Simulation summary

When wurtzite AlN co-doped with B (4.17% of cation sites) and Lu (4.17% of cation sites) (no applied stress, one quasirandom Al$_{44}$B$_2$Lu$_2$N$_{48}$ supercell, lowest-energy route found for polarity inversion of 48 f.u., path unconstrained) is calculated with PBEsol (remark: not checked against measurements), the switching barrier is 80.8 meV per formula unit.

When w-AlN with 6.25% Zr and 2.08% compensating vacancies on the cation sublattice ((0001) film under +2% biaxial strain, one quasirandom Al$_{44}$Zr$_3$N$_{48}$ supercell, lowest of the unconstrained polarization-reversal paths found, 48 f.u. reversed) is calculated with PBEsol (remark: not checked against measurements), the switching barrier is 62.6 meV per formula unit.

When wurtzite AlN co-doped with Ca (8.33% of cation sites) and Zr (8.33% of cation sites) ((0001) film, +1% biaxial strain, Al$_{40}$Ca$_4$Zr$_4$N$_{48}$ SQS cell, homogeneous polarization switching via the h-BN-like structure) is calculated with HSE06 on r²SCAN+rVV10 geometries (remark: not checked against measurements), the switching barrier is 293.6 meV per formula unit.

When wurtzite Al0.75Sc0.25N with Si on 2.08% of the cation sites and C on 2.08% of the anion sites (stress-free, one quasi-random Al35Sc12SiCN47 cell, uniform polarization reversal through the layered hexagonal structure) is calculated with r²SCAN+rVV10 (remark: not checked against measurements), the switching barrier is 131.4 meV per formula unit, the energy of the reversed state relative to the start, with the dopants left in place is 19.3 meV per formula unit and the spontaneous polarization (half the charge switched along c) is 117.7 μC/cm².

We ran HSE06 on r²SCAN+rVV10 geometries on polar orthorhombic (Pca21) ZrO2 with La on 6.25% of the cation sites and compensating vacancies on 1.56% of the O sites ((001) film at +3% biaxial strain, one quasi-random Zr30La2O63 cell, lowest unconstrained path found for polarization reversal in 32 formula units) (remark: not checked against measurements) and found that its switching barrier is 45.1 meV per formula unit.

We ran r2SCAN on polar o-ZrO$_2$ co-doped on the cation sublattice with Mg (3.12%) and W (3.12%) (σ = 0, Zr$_{30}$MgWO$_{64}$ SQS (one configuration), homogeneous P reversal through Pbcm, O anions traversing the metal planes) (remark: not checked against measurements) and found that its switching barrier is 141.0 meV per formula unit, its energy of the reversed state relative to the start, with the dopants left in place is -1.5 meV per formula unit and its spontaneous polarization (half the charge switched along c) is 69.9 μC/cm².

We ran LDA on Y-doped polar orthorhombic HfO$_2$ (Pca2₁) with Y on 6.25% of cation sites and charge-compensating vacancies on 1.56% of O sites (ε = -2% (biaxial), (001) film, Hf$_{30}$Y$_2$O$_{63}$ SQS supercell, uniform P reversal, oxygen moving across the cation planes via a Pbcm structure) (remark: not checked against measurements) and found that its switching barrier is 140.6 meV per formula unit, its energy of the reversed state relative to the start, with the dopants left in place is 2.3 meV per formula unit and its spontaneous polarization (half the charge switched along c) is 67.3 μC/cm².

When Sr-doped polar orthorhombic Hf$_{0.25}$Zr$_{0.75}$O$_2$ (Pca2₁) with Sr on 3.12% of cation sites and charge-compensating vacancies on 1.56% of O sites (σ = 0, Zr$_{24}$Hf$_7$SrO$_{63}$ SQS (one configuration), homogeneous P reversal through Pbcm, O anions traversing the metal planes) is calculated with HSE06 on r²SCAN+rVV10 geometries (remark: not checked against measurements), the switching barrier is 165.7 meV per formula unit.

We ran LDA on wurtzite GaN co-doped with Be (16.7% of cation sites) and Si (16.7% of cation sites) (zero stress, one Ga$_{32}$Be$_8$Si$_8$N$_{48}$ SQS supercell, coherent switching path through the planar layered-hexagonal structure) (remark: not checked against measurements) and found that its switching barrier is 476.4 meV per formula unit, its energy of the reversed state relative to the start, with the dopants left in place is 1.9 meV per formula unit and its spontaneous polarization (half the charge switched along c) is 144.9 μC/cm².

We ran r²SCAN+rVV10 on Gd-doped polar orthorhombic HfO$_2$ (Pca2₁) with Gd on 12.5% of cation sites and charge-compensating vacancies on 3.12% of O sites (film orientation (001), biaxial strain +2%, one Hf$_{28}$Gd$_4$O$_{62}$ SQS, switching path: uniform, polar ↔ spacer layer swap) (remark: not checked against measurements) and found that its switching barrier is 40.3 meV per formula unit, its energy of the reversed state relative to the start, with the dopants left in place is 32.0 meV per formula unit and its spontaneous polarization (half the charge switched along c) is 34.5 μC/cm².

We ran r2SCAN on polar orthorhombic ZrO$_2$ (space group Pca2₁) ((011) thin film, +3% biaxial misfit strain, collective polarization reversal passing through the tetragonal structure) (remark: not checked against measurements; the tetragonal structure is distorted) and found that its switching barrier is 32.6 meV per formula unit and its spontaneous polarization (half the charge switched along c) is 40.0 μC/cm².

When wz-GaN with a cation-site Gd concentration of 33.3% ((0001) film, -2% biaxial strain, Ga$_{32}$Gd$_{16}$N$_{48}$ SQS cell, homogeneous polarization switching via the h-BN-like structure) is calculated with PBEsol (remark: not checked against measurements), the switching barrier is 388.9 meV per formula unit and the energy of the reversed state relative to the start, with the dopants left in place is 2.9 meV per formula unit.

When wurtzite AlN co-doped with Li (8.33% of cation sites) and Si (16.7% of cation sites) (zero stress, one Al$_{36}$Si$_8$Li$_4$N$_{48}$ SQS supercell, coherent switching path through the planar layered-hexagonal structure) is calculated with LDA (remark: not checked against measurements), the switching barrier is 215.8 meV per formula unit, the energy of the reversed state relative to the start, with the dopants left in place is -2.9 meV per formula unit and the spontaneous polarization (half the charge switched along c) is 140.7 μC/cm².

When wurtzite Al0.75Sc0.25N with Mg on 8.33% of the cation sites and Zr on 8.33% of the cation sites (stress-free, one quasi-random Al28Sc12Zr4Mg4N48 cell, uniform polarization reversal through the layered hexagonal structure) is calculated with r²SCAN+rVV10 (remark: not checked against measurements), the switching barrier is 54.5 meV per formula unit, the energy of the reversed state relative to the start, with the dopants left in place is 5.0 meV per formula unit and the spontaneous polarization (half the charge switched along c) is 103.9 μC/cm².

When polar orthorhombic (Pca21) Hf0.5Zr0.5O2 with Ce on 12.5% of the cation sites ((001) film at 0% biaxial strain, one quasi-random Hf14Zr14Ce4O64 cell, uniform polarization reversal with oxygen crossing the cation planes, through Pbcm) is calculated with HSE06 on r²SCAN+rVV10 geometries (remark: not checked against measurements), the switching barrier is 179.3 meV per formula unit.

We ran PBEsol on Ca-doped polar orthorhombic HfO$_2$ (Pca2₁) with Ca on 6.25% of cation sites and charge-compensating vacancies on 3.12% of O sites ((001) layer under equibiaxial strain of 0%, one Hf$_{30}$Ca$_2$O$_{62}$ special quasi-random cell, domain-wall-free polarization reversal through the tetragonal phase) (remark: not checked against measurements; the tetragonal structure is distorted) and found that its switching barrier is 56.0 meV per formula unit, its energy of the reversed state relative to the start, with the dopants left in place is 37.8 meV per formula unit and its spontaneous polarization (half the charge switched along c) is 45.1 μC/cm².

When wurtzite Al$_{0.67}$Sc$_{0.33}$N co-doped with Ca (8.33% of cation sites) and Ti (8.33% of cation sites) (zero stress, one Al$_{24}$Sc$_{16}$Ti$_4$Ca$_4$N$_{48}$ SQS supercell, coherent switching path through the planar layered-hexagonal structure) is calculated with r²SCAN+rVV10 (remark: not checked against measurements), the switching barrier is 58.3 meV per formula unit, the energy of the reversed state relative to the start, with the dopants left in place is 20.9 meV per formula unit and the spontaneous polarization (half the charge switched along c) is 97.2 μC/cm².

We ran r²SCAN+rVV10 on Ge-substituted Pca2₁ Hf$_{0.25}$Zr$_{0.75}$O$_2$, 3.12% of cation sites (stress-free, single Zr$_{24}$Hf$_7$GeO$_{64}$ special quasirandom structure, collective polarization reversal through the nonpolar tetragonal intermediate) (remark: not checked against measurements) and found that its switching barrier is 29.4 meV per formula unit, its energy of the reversed state relative to the start, with the dopants left in place is 0.2 meV per formula unit and its spontaneous polarization (half the charge switched along c) is 49.1 μC/cm².

We ran LDA on Ce-substituted Pca2₁ ZrO$_2$, 6.25% of cation sites (film orientation (001), biaxial strain +3%, one Zr$_{30}$Ce$_2$O$_{64}$ SQS, switching path: uniform, polar ↔ spacer layer swap) (remark: not checked against measurements) and found that its switching barrier is 12.4 meV per formula unit, its energy of the reversed state relative to the start, with the dopants left in place is 0.0 meV per formula unit and its spontaneous polarization (half the charge switched along c) is 43.6 μC/cm².

When Zn-doped polar orthorhombic Hf$_{0.5}$Zr$_{0.5}$O$_2$ (Pca2₁) with Zn on 3.12% of cation sites and charge-compensating vacancies on 1.56% of O sites ((001) layer under equibiaxial strain of +2%, one Zr$_{16}$Hf$_{15}$ZnO$_{63}$ special quasi-random cell, domain-wall-free polarization reversal through the tetragonal phase) is calculated with r²SCAN+rVV10 (remark: not checked against measurements; the band's highest image may be no saddle; the tetragonal structure is no minimum here, so the path may pass by others), the switching barrier is 44.8 meV per formula unit.

When wz-ZnO with a cation-site Cd concentration of 8.33% ((0001) film, -2% biaxial strain, Zn$_{44}$Cd$_4$O$_{48}$ SQS cell, homogeneous polarization switching via the h-BN-like structure) is calculated with r²SCAN+rVV10 (remark: not checked against measurements), the switching barrier is 345.9 meV per formula unit, the energy of the reversed state relative to the start, with the dopants left in place is 0.0 meV per formula unit and the spontaneous polarization (half the charge switched along c) is 92.5 μC/cm².

We ran r2SCAN on wz-ZnS with a cation-site Cd concentration of 4.17% (zero stress, one Zn$_{46}$Cd$_2$S$_{48}$ SQS supercell, coherent switching path through the planar layered-hexagonal structure) (remark: not checked against measurements) and found that its switching barrier is 340.7 meV per formula unit, its energy of the reversed state relative to the start, with the dopants left in place is 0.0 meV per formula unit and its spontaneous polarization (half the charge switched along c) is 63.0 μC/cm².

When Nd-doped polar orthorhombic HfO$_2$ (Pca2₁) with Nd on 6.25% of cation sites and charge-compensating vacancies on 1.56% of O sites ((111) film under +2% biaxial strain, one quasirandom Hf$_{30}$Nd$_2$O$_{63}$ supercell, lowest of the unconstrained polarization-reversal paths found, 32 f.u. reversed) is calculated with LDA (remark: not checked against measurements), the switching barrier is 39.0 meV per formula unit.

We ran r²SCAN+rVV10 on wurtzite GaN co-doped with Ca (8.33% of cation sites) and Zr (8.33% of cation sites) ((0001) film, +2% biaxial strain, Ga$_{40}$Ca$_4$Zr$_4$N$_{48}$ SQS cell, homogeneous polarization switching via the h-BN-like structure) (remark: not checked against measurements) and found that its switching barrier is 343.4 meV per formula unit, its energy of the reversed state relative to the start, with the dopants left in place is 10.5 meV per formula unit and its spontaneous polarization (half the charge switched along c) is 114.4 μC/cm².